First-principles data

HSE predicts that the point defect Al_{Mg} in MgV2O4 [Imma, orthorhombic] (site fraction 1/4) has an average DOS within approximately ±0.4 eV of the Fermi level of 0.068 states/eV per atom, a degree of spin polarisation around EF of 100 %, a net spin magnetisation per cell of 17 μ_B and a maximum local spin moment of 1.849 μ_B. r²SCAN gives the neutral point defect Va_{Y} in MgYCu4 [F-43m, cubic] (24 atoms per supercell) an average DOS within approximately ±0.4 eV of the Fermi level of 0.490 states/eV per atom. HSE predicts that the neutral point defect H_{i} in LaScCu4 [P6/mmm, hexagonal] (24 atoms per supercell) has an average DOS within approximately ±0.4 eV of the Fermi level of 0.559 states/eV per atom. TPSS gives HfFe2Al [P4/mmm, tetragonal] an average DOS within approximately ±0.4 eV of the Fermi level of 0.924 states/eV per atom, a degree of spin polarisation around EF of -46.57 % and a maximum local spin moment of 0.454 μ_B. DFT-LDA gives the point defect S_{Se} (next to 2 Ti and 1 Zr) in ZrTiSe4 [P2/m, monoclinic] (site fraction 1/16) an average DOS within approximately ±0.4 eV of the Fermi level of 0.286 states/eV per atom. GAM gives the point defect Br_{C} in rock-salt HfC [Fm-3m, cubic] (site fraction 1/16) an average DOS within approximately ±0.4 eV of the Fermi level of 0.221 states/eV per atom. r²SCAN predicts that a neutral Rh vacancy (7-fold site) in Sr3Rh7Cu2 [C2/m] (36-atom cell) has an average DOS within approximately ±0.4 eV of the Fermi level of 0.975 states/eV per atom. HSE gives the neutral point defect Va_{N} (site 4 of 6) in TiNb2V3N6 [P1, triclinic] (36 atoms per supercell) an average DOS within approximately ±0.4 eV of the Fermi level of 0.377 states/eV per atom. r²SCAN+SOC predicts that Si4CGe3 [P-4m2, tetragonal] has an average DOS within approximately ±0.4 eV of the Fermi level of 0.060 states/eV per atom. GGA-PBEsol predicts that the point defect Au_{Cu} in Ba2Sr2Cu [P4/mmm, tetragonal] (Au doping level: 12.5%) has an average DOS within approximately ±0.4 eV of the Fermi level of 1.085 states/eV per atom. r²SCAN+SOC gives TiZnIn2 [P4/mmm, tetragonal] an average DOS within approximately ±0.4 eV of the Fermi level of 0.363 states/eV per atom. BEEF-vdW predicts that In6Al2N5P3 [P1, triclinic] has an average DOS within approximately ±0.4 eV of the Fermi level of 0.035 states/eV per atom. GGA-PBEsol predicts that the point defect Mn_{Co} in Ti3IrCo2 [P4/mmm, tetragonal] (site fraction 1/8) has an average DOS within approximately ±0.4 eV of the Fermi level of 1.009 states/eV per atom, a degree of spin polarisation around EF of 9.67 % and a maximum local spin moment of 0.972 μ_B. GGA-PBEsol gives the point defect Bi_{Cu} in güggenite (MgCu2O3) (Bi doping level: 25%) an average DOS within approximately ±0.4 eV of the Fermi level of 0.342 states/eV per atom. mBEEF gives a neutral As vacancy in Pd4Cu3As [I4/mmm] (32-atom cell) an average DOS within approximately ±0.4 eV of the Fermi level of 0.370 states/eV per atom. r²SCAN predicts that a neutral He interstitial in CuIn [I4/m] (24-atom cell) has an average DOS within approximately ±0.4 eV of the Fermi level of 0.329 states/eV per atom. r²SCAN gives a neutral Pt vacancy (6-fold site) in SrPt5 [P6/mmm] (36-atom cell) an average DOS within approximately ±0.4 eV of the Fermi level of 0.668 states/eV per atom. optB88-vdW predicts that the point defect Cu_{Ag} (next to 2 Ag and 10 Au) in Au13Ag3 [Amm2, orthorhombic] (site fraction 1/6) (remark: doubtful) has an average DOS within approximately ±0.4 eV of the Fermi level of 0.270 states/eV per atom. r²SCAN predicts that Ca substituting for Mg in Mg2NiAl3 [P63/mmc] (8.33% Ca) has an average DOS within approximately ±0.4 eV of the Fermi level of 0.291 states/eV per atom. HSE06+D3(BJ) predicts that the neutral point defect Te_{i} in 2H-NbTe2 (24 atoms per supercell) has an average DOS within approximately ±0.4 eV of the Fermi level of 0.327 states/eV per atom. r²SCAN+SOC gives Au4Si [C2221, orthorhombic] an average DOS within approximately ±0.4 eV of the Fermi level of 0.147 states/eV per atom. EV93 predicts that the point defect Ru_{Ge} in inverse Heusler Fe2CoGe (site fraction 1/8) has an average DOS within approximately ±0.4 eV of the Fermi level of 0.652 states/eV per atom, a degree of spin polarisation around EF of -8.99 % and a maximum local spin moment of 2.702 μ_B. optPBE-vdW predicts that Pt substituting for Co in La3Co2Sn7 [P2/m] (1 in 4) has an average DOS within approximately ±0.4 eV of the Fermi level of 0.642 states/eV per atom. r²SCAN gives the point defect Pb_{Sn} (11-fold site) in SrSn4 [C2/c, monoclinic] (site fraction 1/24) an average DOS within approximately ±0.4 eV of the Fermi level of 0.448 states/eV per atom.